| Formula | Case | Functional | Remark | in-plane surface stress τ in the direction of the 5.04 Å cell vector (positive in tension) [N/m] | Surface stress σs perpendicular to the 5.04 Å cell vector (negative if compressive) [N/m] | Unsigned shear surface stress along the cell's 5.04 Å side [N/m] |
|---|---|---|---|---|---|---|
| vacuum-separated HfO₂ (010) slab containing 6 cation planes and constructed from the antipolar orthorhombic structure (space group Pbca) | H₂O adsorbed on both surfaces at 5 per 50 Å² each, indexed to lattice parameters 10.0, 5.2 and 5.0 Å | r2SCAN+rVV10 | not checked against measurements | -2.16 | -0.46 | 0.00 |